{"compound": "wurtzite GaN", "space_group": "P63mc, hexagonal", "system": "Cd–Cd defect pair (Cd_{Ga}–Cd_{Ga}), charge +1, spin 3/2, about C1 symmetry, nucleus: Ga with 4 N at 1.94 Å, 5.18 Å from the atom with the most spin", "method": "DD-PBE0 on HSE06 geometries", "remark": "the isotropic part lacks core polarization", "gallium-69 contact hyperfine constant [MHz]": -28.0, "b(⁶⁹Ga) (axial hf term, A∥ = a + 2b) [MHz]": 0.66}